DFT results

When Al-site Bi in α-Al2O3 (R-3c, rhombohedral) (net spin moment: 1 μB for charge +1, 0 μB for charge 0) is calculated with DFT (r2SCAN) (remark: such barriers missed their lab check, and real ones can be far lower), the classical activation energy for hole capture at charge 0, from the CC diagram is 0.30 eV and the Marcus activation energy for hole capture by the defect in charge state 0 is 0.21 eV.

When interstitial oxygen diffusion in Ta<sub>5</sub>N<sub>6</sub> (P6<sub>3</sub>/mcm) (highest-energy transition state of 3D migration, O with 3 Ta and 4 N neighbors, host N off-site) is calculated with DFT (r2SCAN) (remark: the real crystal is probably full of vacancies, unlike this ideal one; rough, from a coarse k-mesh), the trace of the relaxation volume tensor is 13.5 Å³.

When the reaction O-H* + LaCp3 → O-La(C5H5)2* + CpH (first ligand exchange) on (101)-oriented alpha-cristobalite SiO<sub>2</sub> with a silanol number of 4.9 OH/nm2 (all single silanols) (slab area 1.63 nm² per cell) is calculated with HSE06-D3(BJ)//r2SCAN+rVV10, the lowest unoccupied energy level of the product slab with respect to vacuum, without any gaseous by-product is -1.53 eV.

When a loss peak (mostly the O-H stretch of OH bonded to two Hf) in the infrared difference spectrum (after less before, reacting groups only, field normal to the surface, 20 cm-1 line width) of the step O-MoF5* + H2O → O-MoF4(OH)* + HF (earlier: MoF6 binds at O-H and loses F as HF) on hydroxylated monoclinic HfO<sub>2</sub>(-111) with terminal and bridging OH densities of 2.3 and 2.3 nm⁻² respectively (supercell cross-section 1.3 nm²) is calculated with r2SCAN+rVV10 (remark: not checked against measurements; other bonds also changed, which the equation doesn't show; the product may have lower forms), the lost infrared intensity, normalised to one cell and quoted for a single line of matching height is 25 km/mol.

We ran LAK + defect scattering theory on a C<sub>i</sub>-V<sub>Os</sub> pair in OsSi (Pm-3m) (remark: not checked against measurements; spin-orbit coupling would change it) and found that its Δρ<sub>0</sub>/c in the dilute limit is 19.9 μΩ cm per at.%.

We ran r2SCAN-D4/SMD//B3LYP-D4 on hydrolysis of the Si–O bond in the SiGe cluster model SiH(GeH<sub>3</sub>)<sub>2</sub>-OH by H2O in aqueous solution (model with 3 extra explicit waters, reacting associatively in pure water) (remark: this method missed its lab check) and found that its Gibbs energy change ΔG for forming the prereaction complex from the separated reactants at 25 °C is 8.7 kJ/mol, its Gibbs free energy of the intermediate (adduct) relative to the separated reactants at 25 °C is 76.9 kJ/mol and its ΔG of the product complex vs. separated reactants (25 °C) is 8.5 kJ/mol.

When a Ti<sub>Mg</sub>-H<sub>i</sub> pair in MgO (charge -1, spin 1, about C3v symmetry, nucleus: O with 6 Mg at 2.07 to 2.13 Å, 4.72 Å from the atom with the most spin, mean of 6 alike) is calculated with hybrid DFT (HSE06), the ¹⁷O HFC principal value A<sub>ii</sub> (lowest in magnitude) is -0.15 MHz, the intermediate-magnitude principal value of the ¹⁷O hyperfine tensor is -0.18 MHz, the ¹⁷O HFC principal value A<sub>ii</sub> (greatest in magnitude) is -0.52 MHz and the core contribution to the ¹⁷O Fermi contact term is 0.01 MHz.

When aluminum atoms randomly occupying zirconium lattice sites in Al<sub>3</sub>Zr<sub>4</sub> (P6/mmm) (concentration 11% on the zirconium sublattice, 6.2 per 100 sites overall) is calculated with r2SCAN on PBEsol geometries, the g(E<sub>F</sub>), electronic density of states per atom at the Fermi level is 0.47 states/(eV atom).

When Be<sub>Ga</sub> in GaInZnO<sub>4</sub> (R3m) (ordered host, 1×10²⁰ defects per cm³ in charge state -1, excluding free-carrier scattering) is calculated with PBEsol (partly with r2SCAN force constants) + T-matrix and Boltzmann transport (remark: the same calculation in r2SCAN missed its lab check on dopants that give free carriers; the defect's scattering is probably a little low; the real, disordered material conducts heat much less well), the mean phonon-defect scattering rate τ⁻¹ at a frequency of 1 THz is 0.39 ns⁻¹ and the mean phonon-defect scattering rate τ⁻¹ at a frequency of 1.5 THz is 2.7 ns⁻¹.

When an extra W atom in amorphous SiO2 of ordinary density, built by bond switching (charge 0, mean over cells' lowest sites) is calculated with DFT (r2SCAN) (remark: the glass is a bond-switching model), the atoms-in-molecules (AIM) charge on W is 1.30 e and the total magnetization is 1 Bohr magnetons.

We ran HSE06 on r2SCAN geometries on a Ga atom (neighbours O at 1.85, 1.89 and 1.98 Å; nearest metal Ga at 3.14 Å; 2.42 Å from the defect) with the most spin in its sphere at an O vacancy with one H 3.4 Å away (charge 0; as H on metal; the missing O was bonded to 3 Ga; the metals nearest to the vacant site are Ga at 2.2 Å, Ga at 2.4 Å, Ga at 2.6 Å, Ga at 3.1 Å and Ga at 3.3 Å) in amorphous Ga2O3 (remark: not checked against measurements; a learned potential made the glass; this method's Ga and In couplings were 30 to 70% too small in two measured radicals; the isotropic part lacks core polarization; this form is never the stable one in HSE06) and found that its ⁶⁹Ga isotropic hyperfine coupling constant is 4618 MHz, its principal hyperfine parameter A<sub>ii</sub>(⁶⁹Ga), smallest by absolute value is 4531 MHz, its principal value of A(⁶⁹Ga) with the second-largest magnitude is 4532 MHz and its largest-magnitude principal component of the gallium-69 hyperfine interaction is 4790 MHz.

We ran hybrid DFT (HSE06) on a neighbouring Fe_Mo + O_S defect pair in a free-standing 2H-MoS<sub>2</sub> monolayer (remark: a hybrid suits the metal reservoir poorly; a lower bound, as the guest's own compounds aren't counted; not checked against measurements) and found that its formation energy E<sub>f</sub> (q = 0, Mo-rich, μ_Fe from bcc Fe, μ_O from O<sub>2</sub> gas) is 1.10 eV and its formation energy E<sub>f</sub> (q = 0, S-rich, μ_Fe from bcc Fe, μ_O from O<sub>2</sub> gas) is -0.36 eV.

We ran rev-vdW-DF2 on an ordered monolayer of the phosphonic acid C10H6F17O3P (R-PO(OH)2 → RPO3* + H2, R = 1H,1H,2H,2H-perfluorodecyl) on unmodified platinum (111) (Γ = 3 molecules nm⁻², 1/cell) and found that its number of tail bonds in the gauche conformation is 0 per cell, its average number of molecule–surface bonds is 3 per molecule and its mean molecule–substrate oxygen–platinum bond distance is 2.08 Å.

We ran HSE06 ΔSCF on r2SCAN geometries on a Si<sub>Al</sub>-V<sub>O</sub> pair in rhombohedral perovskite AlLaO<sub>3</sub> (charge +1, atom: O with 1 Si at 1.83 Å, 1 Al at 1.99 Å and 4 La at 2.58 to 2.80 Å, 1.8 Å from the defect) (remark: such values missed their lab check) and found that its ΔBE(O 1s) vs. defect-free bulk is 0.36 eV.

We ran r2SCAN+rVV10 on initially bare 4H-SiC(11-20) after adsorption of 7.5 HF per nm² (1.07 nm^2 surface supercell) and found that its N<sub>broken</sub> (back bonds, per cell) is 0.

We ran RPBE//rev-vdW-DF2 on the reaction Ni(CO)<sub>4</sub>* → Ni(CO)<sub>3</sub>* + CO* on the Al/Ni termination of NiAl(110) precovered by CH<sub>3</sub> at 3.2 per nm² (cell cross-section 0.94 nm^2) (remark: the clean surface was searched harder than the layer; the clean surface's value is doubtful) and found that its transition-state destabilisation relative to the clean surface, both energies referenced to the gas (positive = less stable) is 0.21 eV.